First-principles data

We ran PBE, from the Fermi surface on Ge3 Sc2 Y3 (space group P6$_{3}$/mcm, No. 193) and found that its mean plasma frequency is 1.67 eV.
We ran r2SCAN+rVV10, from the Fermi surface on Al6 Re1 (space group Cmcm, No. 63) and found that its mean plasma frequency is 3.21 eV.
We ran r2SCAN+rVV10, from the Fermi surface on H5 La2 (space group P4/nmm, No. 129) and found that its mean plasma frequency is 2.59 eV.
When Ru3RhGe4 (space group R3) is calculated with r2SCAN, from the Fermi surface, the mean plasma frequency is 1.77 eV.
We ran r2SCAN, from the Fermi surface on L10 PdHg and found that its mean plasma frequency is 6.69 eV.
We ran r2SCAN, from the Fermi surface on Ge2 Ru1 Y2 (space group C2/m, No. 12) and found that its mean plasma frequency is 1.98 eV.
When As1 In2 Y5 (space group Ama2, No. 40) is calculated with r2SCAN, from the Fermi surface, the mean plasma frequency is 0.87 eV.
We ran r2SCAN, from the Fermi surface on Pd2FeSn (space group Fm-3m) and found that its mean plasma frequency is 6.19 eV.
When Sb1 Zr1 (space group Cmcm, No. 63) is calculated with r2SCAN+rVV10, from the Fermi surface, the mean plasma frequency is 2.03 eV.
We ran r2SCAN, from the Fermi surface on Ni2 Sc2 Sn1 (space group P4/mbm, No. 127) and found that its mean plasma frequency is 4.31 eV.
We ran r2SCAN+rVV10, from the Fermi surface on Al1 H1 Li1 (space group P4/mmm, No. 123) and found that its mean plasma frequency is 6.31 eV.
We ran r2SCAN, from the Fermi surface on As1 Mn1 Pd2 (space group Fm$\bar{3}$m, No. 225) and found that its mean plasma frequency is 5.18 eV.
We ran PBEsol, from the Fermi surface on BaMgGa (space group P4/nmm) and found that its mean plasma frequency is 3.03 eV.
When Ag6 Bi1 O8 (space group Fm$\bar{3}$m, No. 225) is calculated with r2SCAN, from the Fermi surface, the mean plasma frequency is 2.18 eV.
We ran r2SCAN+rVV10, from the Fermi surface on I1 Lu2 Ni2 (space group P6$_{3}$/mmc, No. 194) and found that its mean plasma frequency is 2.27 eV.
We ran r2SCAN+rVV10, from the Fermi surface on Pt2 Rh1 Sr3 (space group P6$_{3}$/mcm, No. 193) and found that its mean plasma frequency is 3.67 eV.
When Ag2 Ba1 Cu1 Te3 (space group C2/m, No. 12) is calculated with PBEsol, from the Fermi surface, the mean plasma frequency is 3.35 eV.
We ran r2SCAN, from the Fermi surface on Ta3NbC2S4 (space group P3m1) and found that its mean plasma frequency is 4.00 eV.
When cubic antiperovskite Ba$_{3}$SnN is calculated with r2SCAN, from the Fermi surface, the mean plasma frequency is 2.86 eV.
We ran r2SCAN, from the Fermi surface on N4 Sc1 Zr3 (space group Pm$\bar{3}$m, No. 221) and found that its mean plasma frequency is 7.64 eV.
When digenite (Cu$_{9}$S$_{5}$) is calculated with r2SCAN+rVV10, from the Fermi surface, the mean plasma frequency is 2.23 eV.
When Be1 Fe2 Si1 (space group I4/mmm, No. 139) is calculated with r2SCAN, from the Fermi surface, the mean plasma frequency is 5.56 eV.
When InTa2S4 (space group R-3m) is calculated with r2SCAN+rVV10, from the Fermi surface, the mean plasma frequency is 3.36 eV.
When PaRuSn (space group Pnma) is calculated with PBEsol, from the Fermi surface, the mean plasma frequency is 2.87 eV.